Na2S3Zn2 (space group P21/c, #14) / r2SCAN / density 3.04 g/cm³ / energy above competing phases 51 meV/atom / cohesive energy 3.07 eV/atom
BaMg3Pb9 (space group C2/m, #12) / r2SCAN / calculated band gap 0.00 eV
Y6Bi5Te (space group C2/m), (10-1) surface / r2SCAN+rVV10 / surface energy 0.66 J/m²
GaNi2 (space group P63/mmc, #194) / r2SCAN / volume 11.4 Å³ per atom
BaCu2GeTe4 (space group Ama2, #40) / HSE06 / calculated band gap 0.38 eV
MgN2Ti (space group R-3m, #166) / r2SCAN+rVV10 / bulk modulus 221 GPa
PrPt2Zn4(111) (space group P42/mnm, #136) / r2SCAN / work function 3.62 eV
Cu2Te2Y7 (space group Imm2, #44) / HSE06 / density 5.54 g/cm³ / energy above competing phases -3 meV/atom